formula  system  theory  remark  QCC C_Q for In-115 [MHz]
a-In-Ga-O (cation ratio In:Ga = 3:1)  In atom (bonded to 5 O; to 6 O without the defect; 2.68 Å from the defect) at an O vacancy holding one H (charge +1; as H on metal; the missing O was bonded to 2 In and 2 Ga; nearest metals Ga at 2.0 Å, In at 2.1 Å, Ga at 2.3 Å, In at 2.7 Å and Ga at 3.3 Å)  HSE06 on r2SCAN geometries  such values missed their lab check, which had only other elements; a learned potential made the glass  277
a-In-Zn-O (cation ratio In:Zn = 1:3)  In atom (bonded to 6 O at 2.11 to 2.40 Å), quenched sample no. 2, free of defects  LAK on r2SCAN geometries  such values missed their lab check, which had only other elements; a learned potential made the glass  -198
amorphous multicomponent oxide with In, Ga and Zn cations in a mole ratio of 5:1:3  In atom (bonded to 6 O; 3.31 Å from the defect) at an O vacancy (charge +2; the missing O was bonded to 2 In, 1 Ga and 1 Zn; nearest metals In at 2.3 Å, In at 2.3 Å, Zn at 2.5 Å, Ga at 2.9 Å and In at 3.3 Å)  HSE06 on r2SCAN geometries  such values missed their lab check, which had only other elements; a learned potential made the glass; the structure isn't a minimum in HSE06; includes a lasting rearrangement of the glass  -164
amorphous In-Ga oxide (In:Ga = 1:5)  In atom (bonded to 5 O at 2.09 to 2.15 Å), defect-free, quenched sample 1  r2SCAN with semicore states  such values missed their lab check, which had only other elements; a learned potential made the glass  139